Computed values

Within DFT (r2SCAN), ZrCo<sub>2</sub>P<sub>2</sub> in P-3m1 is found to have a calculated band gap of 0.00 eV.
A (100)-oriented surface of Sr<sub>2</sub>In<sub>2</sub>O<sub>5</sub> in C2/m (slab thickness = 19.2 Å) was studied in hybrid DFT (HSE06), where its calculated band gap equals 2.67 eV.
Within hybrid DFT (HSE06), Mg₂Cd₆TeSSe₆ in P1 is found to have a calculated band gap of 1.92 eV.
Within r2SCAN+SOC, a (100)-oriented surface of Ta<sub>2</sub>WTiC<sub>4</sub> in I-4m2 (slab thickness = 8.8 Å) is found to have a calculated band gap of 0.00 eV.